{"formula": "AlAs/InₓGa₁₋ₓP (x = 0.375) heterojunction on a (110) GaAs substrate", "xc": "HSE06+SOC", "electron barrier from the first layer into the second [eV]": 0.079, "hole barrier from the first layer into the second [eV]": -0.113, "calculated first layer's gap [eV]": 1.969, "calculated second layer's gap [eV]": 1.935}
{"formula": "CaZrO₃/LaAlₓSc₁₋ₓO₃ (x = 0.75) heterojunction on a (001) PbTiO₃ substrate", "xc": "a dielectric-dependent hybrid+SOC", "remark": "this method failed a lab check: barrier for electrons", "electron barrier from the first layer into the second [eV]": 0.184}
{"formula": "Ge/Si₁₋ₓGeₓ (x = 0.84375) heterojunction on a (001) Ge₀.₉₀₆₂₅Sn₀.₀₉₃₇₅ substrate", "xc": "HSE06+SOC", "electron barrier from the first layer into the second [eV]": 0.026, "hole barrier from the first layer into the second [eV]": 0.083, "calculated first layer's gap [eV]": 0.506, "calculated second layer's gap [eV]": 0.615}
{"formula": "Hg₀.₄₃₇₅Mg₀.₅₆₂₅S₀.₄₃₇₅Te₀.₅₆₂₅/GaSb heterojunction on a (110) GaSb substrate", "xc": "HSE06+SOC", "remark": "this method failed a lab check: barrier for electrons", "electron barrier from the first layer into the second [eV]": 0.302}
{"formula": "AlAs₁₋ₓSbₓ (x = 0.5625)/AlAs₁₋ₓSbₓ (x = 0.3125) heterojunction on a (001) InP substrate", "xc": "HSE06+SOC", "electron barrier from the first layer into the second [eV]": -0.126, "hole barrier from the first layer into the second [eV]": 0.169, "calculated first layer's gap [eV]": 1.480, "calculated second layer's gap [eV]": 1.523}
{"formula": "InAs0.8125Sb0.1875/Al0.9375Ga0.0625Sb on In0.125Ga0.875Sb(001)", "xc": "HSE06+SOC", "electron barrier from the first layer into the second [eV]": 1.405, "hole barrier from the first layer into the second [eV]": -0.010, "calculated first layer's gap [eV]": 0.108, "calculated second layer's gap [eV]": 1.503}
{"formula": "In0.0625Al0.9375As0.1875Sb0.8125/Al0.1875Ga0.8125As0.9375Sb0.0625 on InP(001)", "xc": "HSE06+SOC", "electron barrier from the first layer into the second [eV]": -0.549, "hole barrier from the first layer into the second [eV]": 0.180, "calculated first layer's gap [eV]": 1.233, "calculated second layer's gap [eV]": 0.864}
{"formula": "InAs0.3125P0.6875/InAs0.75P0.25 on GaSb(001)", "xc": "HSE06+SOC", "electron barrier from the first layer into the second [eV]": -0.188, "hole barrier from the first layer into the second [eV]": -0.102, "calculated first layer's gap [eV]": 0.725, "calculated second layer's gap [eV]": 0.435}
{"formula": "CaSnO3/Ca0.5Pb0.5ZrO3 on CaSnO3(001)", "xc": "a dielectric-dependent hybrid+SOC", "remark": "this method failed a lab check: barrier for electrons", "electron barrier from the first layer into the second [eV]": 1.129}
{"formula": "SrSnO₃/CaZrₓSn₁₋ₓO₃ (x = 0.25) heterojunction on a (001) SrSnO₃ substrate", "xc": "a dielectric-dependent hybrid+SOC", "remark": "this method failed a lab check: barrier for electrons", "electron barrier from the first layer into the second [eV]": 1.089}
{"formula": "Ge/Si₁₋ₓGeₓ (x = 0.125) heterojunction on a (001) Si₀.₂₅Ge₀.₇₅ substrate", "xc": "HSE06+SOC", "electron barrier from the first layer into the second [eV]": -0.632, "hole barrier from the first layer into the second [eV]": 0.590, "calculated first layer's gap [eV]": 0.704, "calculated second layer's gap [eV]": 0.662}
{"formula": "CdSe₁₋ₓTeₓ (x = 0.0625)/ZnTe heterojunction on a (001) ZnTe substrate", "xc": "HSE06+SOC", "electron barrier from the first layer into the second [eV]": 1.365, "hole barrier from the first layer into the second [eV]": -0.665, "calculated first layer's gap [eV]": 1.289, "calculated second layer's gap [eV]": 1.989}
{"formula": "In₀.₇₅Al₀.₂₅As₀.₅P₀.₅/InAs₁₋ₓPₓ (x = 0.75) heterojunction on a (110) InP substrate", "xc": "HSE06+SOC", "electron barrier from the first layer into the second [eV]": -0.189, "hole barrier from the first layer into the second [eV]": -0.068, "calculated first layer's gap [eV]": 1.370, "calculated second layer's gap [eV]": 1.114}
{"formula": "In0.25Al0.75P/AlAs0.1875P0.8125 on GaAs(110)", "xc": "HSE06+SOC", "electron barrier from the first layer into the second [eV]": -0.136, "hole barrier from the first layer into the second [eV]": -0.020, "calculated first layer's gap [eV]": 2.154, "calculated second layer's gap [eV]": 1.998}
{"formula": "Al₀.₈₁₂₅Ga₀.₁₈₇₅As₀.₉₃₇₅Sb₀.₀₆₂₅/GaAs heterojunction on a (001) GaAs substrate", "xc": "HSE06+SOC", "electron barrier from the first layer into the second [eV]": -0.158, "hole barrier from the first layer into the second [eV]": -0.315, "calculated first layer's gap [eV]": 1.777, "calculated second layer's gap [eV]": 1.304}
{"formula": "InₓAl₁₋ₓN (x = 0.1875)/AlₓGa₁₋ₓN (x = 0.125) heterojunction on a (0001) GaN substrate", "xc": "HSE06+SOC", "electron barrier from the first layer into the second [eV]": -0.171, "calculated first layer's gap [eV]": 3.668, "calculated second layer's gap [eV]": 3.466}
{"formula": "β-Al₁.₅In₀.₂₅Ga₀.₂₅O₃/β-(AlₓGa₁₋ₓ)₂O₃ (x = 0.375) heterojunction on a (2̄01) β-Al₁.₅In₀.₂₅Ga₀.₂₅O₃ substrate", "xc": "a dielectric-dependent hybrid+SOC", "electron barrier from the first layer into the second [eV]": -0.412, "calculated first layer's gap [eV]": 6.357, "calculated second layer's gap [eV]": 5.933}
{"formula": "AgTaO3/CaHfO3 on SrTiO3(001)", "xc": "a dielectric-dependent hybrid+SOC", "remark": "this method failed a lab check: barrier for electrons", "electron barrier from the first layer into the second [eV]": 2.540}
{"formula": "InₓAl₁₋ₓP (x = 0.25)/AlₓGa₁₋ₓP (x = 0.3125) heterojunction on a (001) Al₀.₉₃₇₅Ga₀.₀₆₂₅P substrate", "xc": "HSE06+SOC", "electron barrier from the first layer into the second [eV]": 0.290, "hole barrier from the first layer into the second [eV]": -0.156, "calculated first layer's gap [eV]": 2.063, "calculated second layer's gap [eV]": 2.197}
{"formula": "GaAs/InₓAl₁₋ₓAs (x = 0.1875) heterojunction on a (001) GaAs substrate", "xc": "HSE06+SOC", "electron barrier from the first layer into the second [eV]": 0.140, "hole barrier from the first layer into the second [eV]": 0.404, "calculated first layer's gap [eV]": 1.304, "calculated second layer's gap [eV]": 1.848}
{"formula": "Al0.25Ga0.75Sb/AlSb on InAs(001)", "xc": "HSE06+SOC", "electron barrier from the first layer into the second [eV]": 0.182, "hole barrier from the first layer into the second [eV]": 0.339, "calculated first layer's gap [eV]": 0.898, "calculated second layer's gap [eV]": 1.419}
{"formula": "GaAs/InₓAl₁₋ₓAs (x = 0.125) heterojunction on a (001) GaAs substrate", "xc": "HSE06+SOC", "electron barrier from the first layer into the second [eV]": 0.135, "hole barrier from the first layer into the second [eV]": 0.429, "calculated first layer's gap [eV]": 1.304, "calculated second layer's gap [eV]": 1.869}
{"formula": "In₀.₁₂₅Al₀.₈₇₅As₀.₄₃₇₅P₀.₅₆₂₅/GaAs heterojunction on a (001) GaAs substrate", "xc": "HSE06+SOC", "electron barrier from the first layer into the second [eV]": 0.046, "hole barrier from the first layer into the second [eV]": -0.702, "calculated first layer's gap [eV]": 1.961, "calculated second layer's gap [eV]": 1.304}
{"formula": "InₓAl₁₋ₓSb (x = 0.1875)/AlAs₁₋ₓSbₓ (x = 0.8125) heterojunction on a (001) InAs substrate", "xc": "HSE06+SOC", "electron barrier from the first layer into the second [eV]": -0.064, "hole barrier from the first layer into the second [eV]": 0.265, "calculated first layer's gap [eV]": 1.271, "calculated second layer's gap [eV]": 1.472}